Simulation summary

| Crystal | Space group | Functional | Density of states within about 0.2 eV of the Fermi energy [states/eV per atom] |
|---|---|---|---|
| Al2 Au2 Y1 | I4/mmm | HSE06 hybrid DFT | 0.397 |